Computed values

β-Ga2O3 (C2/m), Sr on Ga's site, charge +1, spin 1, on the Ga site with 6 O at a mean 2.00 Å, about Cs symmetry, nucleus: Ga with 4 O at 1.81 to 1.89 Å, 1.89 Å from the atom with the most spin, mean of 2 alike by DD-PBE0 on HSE06 geometries (remark: a lower, rearranged state exists; the isotropic part lacks core polarization) => isotropic ⁶⁹Ga hyperfine coupling a -30.6 MHz, axial ⁶⁹Ga hyperfine coupling b (A∥ = a + 2b) 0.65 MHz
wurtzite GaN (P63mc, no. 186), iron atom occupying a gallium lattice site paired with the nitrogen self-interstitial, charge -1, spin 3/2, about Cs symmetry, nucleus: Ga with 4 N at 1.92 to 1.96 Å, 3.06 Å from the atom with the most spin, mean of 2 alike by HSE06 (remark: the isotropic part lacks core polarization) => isotropic ⁶⁹Ga hyperfine coupling a 7.77 MHz, axial ⁶⁹Ga hyperfine coupling b (A∥ = a + 2b) 0.87 MHz
zinc-blende GaAs (F-43m, no. 216), nitrogen atom occupying an arsenic lattice site paired with a sulfur atom occupying an arsenic lattice site, charge 0, spin 1/2, about Cs symmetry, nucleus: Ga with 4 As at 2.45 to 2.47 Å, 4.36 Å from the atom with the most spin, mean of 2 alike by r2SCAN on HSE06 geometries (remark: this charge is never the stable one; probably depends on the cell's size; the isotropic part lacks core polarization; in a test radical the isotropic part was over 25% off the all-electron value) => isotropic ⁶⁹Ga hyperfine coupling a 86.1 MHz, axial ⁶⁹Ga hyperfine coupling b (A∥ = a + 2b) 2.70 MHz